First-principles data

| Formula | Space group | Functional | Maximum integrated spin magnetization within an atomic sphere [μB] |
|---|---|---|---|
| Nb2MnPd | P4/mmm, tetragonal | r²SCAN | 3.50 |
| 2H-TaSe2 | P63/mmc | r2SCAN+rVV10 | 0.40 |